Simulation summary

## InAlP<sub>2</sub> (space group P-4m2) in which C replaces 3.12% of the In atoms (3.4×10²⁰ cm⁻³), ordered alloy host, neutral periodic dopants, undoped r2SCAN lattice kept, Wyckoff site symmetry m, no SOC
r²SCAN results
remark: not checked against measurements; another form is close in energy, and other methods may prefer it; one dopant per cell can't show mixed charge states
ratio of free-carrier concentration in the host bands to dopant concentration: 0.00

## Si<sub>3</sub>Ge (space group P-4m2) in which O replaces 2.08% of the Si atoms (7.5×10²⁰ cm⁻³), ordered alloy, charge-neutral dopants repeated periodically, Si_2Ge_2-coordinated site, cell at the pristine-host r2SCAN lattice, site symmetry mm2 (C2v), spin-orbit omitted
r²SCAN results
remark: not checked against measurements; one dopant per cell can't show mixed charge states
ratio of free-carrier concentration in the host bands to dopant concentration: 0.00

## 4H-SiC:O (P63mc, 1.56% of C sites, [O] = 7.6×10²⁰ cm⁻³), dopants: neutral and periodic, site: quasi-cubic, neighbors: 4 Si, lattice: undoped r2SCAN, site symmetry: m, SOC: off
HSE06 on r2SCAN geometries results
remark: not checked against measurements; another form is close in energy, and other methods may prefer it; one dopant per cell can't show mixed charge states
ratio of free-carrier concentration in the host bands to dopant concentration: 0.00

## germanium (space group Fd-3m) substitutionally doped with lead to 3.4×10²⁰ atoms/cm³ (0.781 atomic percent), periodically repeated neutral dopants, lattice constants fixed at the undoped r2SCAN values, no SOC, L-point conduction band edge
LAK on r2SCAN geometries results
remark: not checked against measurements
ratio of free-carrier concentration in the host bands to dopant concentration: 0.00

## Si<sub>3</sub>Ge (space group P-4m2) in which Pb replaces 2.08% of the Si atoms (7.5×10²⁰ cm⁻³), ordered alloy, charge-neutral dopants repeated periodically, Si_2Ge_2-coordinated site, cell at the pristine-host r2SCAN lattice, site symmetry mm2 (C2v), spin-orbit omitted
r²SCAN results
remark: not checked against measurements; another form is close in energy, and other methods may prefer it
ratio of free-carrier concentration in the host bands to dopant concentration: 0.00

## F-43m GaSb containing 5.5×10²⁰ cm⁻³ of Tl_Ga defects (3.12% of Ga sites), ordered neutral dopants, r2SCAN+rVV10 lattice parameters of the pristine host, spin-orbit coupling neglected
TASK on r2SCAN geometries results
remark: not checked against measurements
ratio of free-carrier concentration in the host bands to dopant concentration: 0.00

## InGaZnO4 (R3m) with Sc on 11.1% of the In sites (1.4×10²¹ cm⁻³), crystal with Ga and Zn in separate layers, periodic array of neutral dopants, at the undoped r2SCAN lattice, no spin-orbit coupling
HSE06 on r2SCAN geometries results
remark: not checked against measurements
ratio of free-carrier concentration in the host bands to dopant concentration: 0.00
computed band gap E<sub>g</sub> of the undoped host: 2.995 eV
computed energy gap between the highest occupied and lowest unoccupied bands of the doped cell on the k-point mesh: 3.118 eV

## Si<sub>3</sub>Ge (space group P-4m2) in which Pb replaces 1.04% of the Si atoms (3.8×10²⁰ cm⁻³), ordered alloy, charge-neutral dopants repeated periodically, Si_2Ge_2-coordinated site, cell at the pristine-host r2SCAN lattice, site symmetry mm2 (C2v), spin-orbit omitted
LAK on r2SCAN geometries results
remark: not checked against measurements; another form is close in energy, and other methods may prefer it
ratio of free-carrier concentration in the host bands to dopant concentration: 0.00

## 4H-SiC (P63mc) with Tl on 1.56% of the C sites (7.6×10²⁰ cm⁻³), periodic array of neutral dopants, site beside 4 Si (hexagonal), at the undoped r2SCAN lattice, site symmetry 3m, no spin-orbit coupling
TASK on r2SCAN geometries results
remark: not checked against measurements; another form is close in energy, and other methods may prefer it; one dopant per cell can't show mixed charge states
ratio of free-carrier concentration in the host bands to dopant concentration: 0.00

## GaP (F-43m) with O on 1.56% of the P sites (3.9×10²⁰ cm⁻³), periodic array of neutral dopants, at the undoped r2SCAN lattice, no spin-orbit coupling
LAK on r2SCAN geometries results
remark: not checked against measurements; one dopant per cell can't show mixed charge states
ratio of free-carrier concentration in the host bands to dopant concentration: 0.00

## F-43m InAs containing 5.6×10²⁰ cm⁻³ of Ti_In defects (3.12% of In sites), q = 0 dopants in a periodic supercell, undoped-host r2SCAN+rVV10 lattice parameters, -42m site symmetry, scalar-relativistic
TASK on r2SCAN geometries results
remark: not checked against measurements; another form is close in energy, and other methods may prefer it; one dopant per cell can't show mixed charge states
ratio of free-carrier concentration in the host bands to dopant concentration: 0.00

## GaAs (F-43m) with Y on 1.56% of the Ga sites (3.4×10²⁰ cm⁻³), periodic array of neutral dopants, at the undoped r2SCAN lattice, no spin-orbit coupling
LAK on r2SCAN geometries results
remark: not checked against measurements
ratio of free-carrier concentration in the host bands to dopant concentration: 0.00